Computed values

formula  space group  theory  bulk modulus B0 [GPa]
CaAlSi  I41md  PBEsol  64
PbSn3O6  R3  r2SCAN  27
B33 NiHf  Cmcm  PBEsol  165
Si7C5  P31m  PET-OMAD-S (machine-learned potential)  180
Sr2RhZn  R3m  MACE-MPA-0 (machine-learned potential)  23
SnAg2Ba2As  P-6m2  PBEsol  46
Ga2Ir4Cu3  P-3m1  MACE-MPA-0 (machine-learned potential)  220
Hg4TeSe3  P-43m  PET-OMat-S (machine-learned potential)  40
AlScPAs  Cc  PET-OMat-S (machine-learned potential)  64
SnZr2Ag  I4/mmm  HSE06  112
RuLa2Te  R-3m  PET-OMat-S (machine-learned potential)  59
AlAgMg2S4  I-42m  PBEsol  65